With at 1064 nm, r²SCAN carried to HSE06's gap by Miller's rule, we obtain for Rb$_{2}$ZnTiO$_{4}$ (I-4, no. 82) (wavelength: 1064) an effective nonlinear coefficient d$_{eff}$ at 1064 nm in the optimum phase-matching direction of 4.18 pm/V, a phase-matched second-harmonic figure of merit d_eff²/n³ at a fundamental wavelength of 1064 nm of 3.30 pm²/V², a powder d$_{eff}$ (λ = 1064 nm) of 3.63 pm/V and a maximum SHG coefficient d for parallel pump and harmonic polarizations at 1064 nm of 4.95 pm/V.

With at 1064 nm, r²SCAN carried to HSE06's gap by Miller's rule, we obtain for rhombohedral NaNbO$_{3}$ (R3c, no. 161) (wavelength: 1064) an effective nonlinear coefficient d$_{eff}$ at 1064 nm in the optimum phase-matching direction of 8.47 pm/V, a phase-matched second-harmonic figure of merit d_eff²/n³ at a fundamental wavelength of 1064 nm of 7.565 pm²/V², a powder d$_{eff}$ (λ = 1064 nm) of 11.95 pm/V and a maximum SHG coefficient d for parallel pump and harmonic polarizations at 1064 nm of 15.91 pm/V.